r2SCAN meta-GGA predicts that Fe3Al2Si4 (space group Cmcm) has a Drude plasma frequency calculated with r2SCAN of 3.20 eV, a 300 K resistivity of 8-nm-wide square nanowires calculated with the r²SCAN functional of 9.7 μΩ·cm, a phonon-limited resistivity at 77 K from the Ziman formula (r2SCAN) of 1.63 μΩ·cm, an electron transport lifetime τ_tr at 300 K (Drude model, r2SCAN) of 26.0 fs, a phonon-limited (1/ρ)(dρ/dT) at T = 300 K from r2SCAN of 0.407 % per K and a maximum-to-minimum directional resistivity ratio of 31.43. r2SCAN meta-GGA predicts that hexagonal Ba2Cd6Sn3 (space group P-62m) has a Drude plasma frequency calculated with r2SCAN of 2.56 eV, a 300 K resistivity of 8-nm-wide square nanowires calculated with the r²SCAN functional of 85.2 μΩ·cm, a phonon-limited resistivity at 77 K from the Ziman formula (r2SCAN) of 25.84 μΩ·cm, a Drude scattering time τ at 300 K of 6.7 fs, a phonon-limited (1/ρ)(dρ/dT) at T = 300 K from r2SCAN of 0.339 % per K and a resistivity anisotropy ρ_max/ρ_min (r2SCAN) of 2.47. r2SCAN meta-GGA gives rhombohedral C3NZr4 (space group R-3m) a Drude plasma frequency calculated with r2SCAN of 4.37 eV, a 300 K resistivity of 8-nm-wide square nanowires calculated with the r²SCAN functional of 33.7 μΩ·cm, a phonon-limited resistivity at 77 K from the Ziman formula (r2SCAN) of 0.81 μΩ·cm, an electron transport lifetime τ_tr at 300 K (Drude model, r2SCAN) of 18.2 fs, a phonon-limited (1/ρ)(dρ/dT) at T = 300 K from r2SCAN of 0.500 % per K and a resistivity anisotropy ρ_max/ρ_min (r2SCAN) of 1.97. r2SCAN meta-GGA gives tetragonal MgNd2Sb4 (space group P-4m2) a Drude plasma frequency calculated with r2SCAN of 3.44 eV, a 300 K resistivity of 8-nm-wide square nanowires calculated with the r²SCAN functional of 59.3 μΩ·cm, a phonon-limited resistivity at 77 K from the Ziman formula (r2SCAN) of 7.92 μΩ·cm, an electron transport lifetime τ_tr at 300 K (Drude model, r2SCAN) of 10.3 fs, a phonon-limited (1/ρ)(dρ/dT) at T = 300 K from r2SCAN of 0.347 % per K and a resistivity anisotropy ρ_max/ρ_min (r2SCAN) of 26.69. the bands' velocities (r²SCAN, with PBEsol's spin-orbit correction) gives Mg7Au2In (space group I4/mmm) a Drude plasma frequency calculated with r2SCAN of 5.81 eV. the bands' velocities (r²SCAN, with PBEsol's spin-orbit correction) gives tetragonal PdTh2 (space group I4/mcm) a Drude plasma frequency calculated with r2SCAN of 3.36 eV. r2SCAN meta-GGA gives tetragonal Ag3Cd (space group I4/mmm) a Drude plasma frequency calculated with r2SCAN of 9.29 eV, a 300 K resistivity of 8-nm-wide square nanowires calculated with the r²SCAN functional of 14.0 μΩ·cm, a phonon-limited resistivity at 77 K from the Ziman formula (r2SCAN) of 0.61 μΩ·cm, an electron transport lifetime τ_tr at 300 K (Drude model, r2SCAN) of 19.4 fs, a phonon-limited (1/ρ)(dρ/dT) at T = 300 K from r2SCAN of 0.344 % per K and a resistivity anisotropy ρ_max/ρ_min (r2SCAN) of 1.00. r2SCAN meta-GGA gives γ-CuTi a Drude plasma frequency calculated with r2SCAN of 4.32 eV, a 300 K resistivity of 8-nm-wide square nanowires calculated with the r²SCAN functional of 27.5 μΩ·cm, a phonon-limited resistivity at 77 K from the Ziman formula (r2SCAN) of 2.31 μΩ·cm, an electron transport lifetime τ_tr at 300 K (Drude model, r2SCAN) of 14.1 fs, a phonon-limited (1/ρ)(dρ/dT) at T = 300 K from r2SCAN of 0.380 % per K and a resistivity anisotropy ρ_max/ρ_min (r2SCAN) of 1.56.